Simulation summary

Q: What does r²SCAN give for BiPtY in F-43m, #216 (+2% uniaxial strain along [111])?
A: The energy relative to the unstrained cell is 3.567 meV/atom and the uniaxial stress, positive in tension is 2.303 GPa.

Q: What does LDA give for ordered Ge0.25Si0.75O2 in P3m1, #156?
A: The formation energy is -2.6 eV per atom.

Q: What does MACE-MPA-0 (machine-learned potential) give for Co2GeLaSi in I4mm, #107?
A: The bulk modulus is 110 GPa.

Task: estimate the AM05 result for Co4HfSi4Zr in Cmmm, #65 (+3% uniaxial strain along [010]).
Answer: density of states within about 0.2 eV of the Fermi level 0.501 states/eV per atom

Task: estimate the r²SCAN result for CoFe5 in P-3m1, #164.
Answer: computed band gap 0.0 eV

Q: What does PBE give for CdHgTe3Zn in P3m1, #156?
A: The volume is 34 Å³ per atom.

Task: estimate the PBEsol result for CuAu-ordered Ga2PAs in P-4m2 (+1% uniaxial strain along [001]).
Answer: mean transverse strain -0.299 %

Task: estimate the MACE-MPA-0 (machine-learned potential) result for NZr in P6_3/mmc, #194.
Answer: formation energy -1.7 eV per atom
In experiments on NZr (cubic, Fm-3m), the formation enthalpy is -366 kJ/mol.

Q: What does PBEsol give for AlAsGa2P2 in P3m1, #156 (on the lattice of In2AlP2As)?
A: The bulk modulus is 37 GPa.

Q: What does r2SCAN+rVV10 give for AgAsClIn in P3m1, #156 (-2% biaxial strain in the (0001) plane)?
A: The energy relative to the unstrained cell is 5.975 meV/atom and the mean in-plane stress, positive in tension is -1.746 GPa.

Task: estimate the PBE result for AlB3N2P2 in R3m, #160 (at 3 GPa).
Answer: electron effective mass 0.41 electron masses

Task: estimate the GW (G0W0@PBE) result for AlInN4Sc2 in P3m1, #156.
Answer: computed band gap 2.4 eV

Task: estimate the PBEsol result for Pb2SrHfO6 in Fm-3m.
Answer: formation energy -1.7 eV per atom

Q: What does SevenNet-l3i5 (machine-learned potential) give for AlN3ScY in P3m1, #156?
A: The bulk modulus is 180 GPa.

Task: estimate the optB88-vdW result for GaAl2BN4 in Pmm2 (at 8 GPa).
Answer: hole mass (harmonic mean over directions) 1.095 m_e

Task: estimate the PBEsol result for Ga4In4N12ScY3 in P3m1, #156 (on the lattice of Y3ScIn4Al4N12) (remark: without LO-TO splitting).
Answer: highest zone-center phonon 629 cm⁻¹

Task: estimate the PBE+D3(BJ) result for HfPtS2Se2 in P2/m, #10 (+2.25% shear strain between [001] and [010]).
Answer: energy relative to the unstrained cell 1.121 meV/atom and shear stress 0.762 GPa

Q: What does PET-OMAD-S (machine-learned potential) give for a 2D sheet of Bi4GeSnTe8 (+2% uniaxial strain along a shortest lattice vector)?
A: The energy relative to the unstrained cell is 1.608 meV/atom and the uniaxial stress, positive in tension is 1.096 N/m.

Q: What does PBE give for AlB2InSb4 in P-4m2, #115 (+2% biaxial strain in the (110) plane, other dimensions held)?
A: The mean distance to the nearest neighbour is 2.501 Å, the shortest distance from In to its first shell of neighbours is 2.831 Å and the longest distance from In to its first shell of neighbours is 2.833 Å.

Q: What does revPBE+D3(BJ) give for CuAu-ordered Ga0.5Al0.5N in P-4m2, #115 (-3% uniaxial strain along [001])?
A: The lowest optical phonon at the zone centre (negative if imaginary) is 203.7 cm⁻¹.

Q: What does PET-MAD-S 1.6 (machine-learned potential) give for B20 CoSi (+3% biaxial strain in the (001) plane, other dimensions held)?
A: The energy relative to the unstrained cell is 26.64 meV/atom and the mean in-plane stress, positive in tension is 12.46 GPa.

Q: What does rSCAN give for InN6Sc4Y in P4mm, #99 (remark: doubtful: it includes the strain energy of another functional's geometry)?
A: The formation energy is -1.7 eV per atom.

Task: estimate the LDA result for wurtzite BP.
Answer: longitudinal speed of sound in a polycrystal 11.38 km/s, transverse speed of sound in a polycrystal 7.358 km/s and elastic Debye temperature 1063 K
Experiment gives BP (F-43m) a Debye temperature of 985 K.

Q: What does r²SCAN give for Pb2NiWO6 in Fm-3m (-2% uniaxial strain along [001])?
A: The volume is 12 Å³ per atom.